Computed values

[r2SCAN] intermetallic Ba3Rh2In2 (space group Pbcm): volume = 30.4 Å³ per atom
[r2SCAN+U] ferroaxinite (Ca2FeAl2HSi4BO16): volume = 10.6 Å³ per atom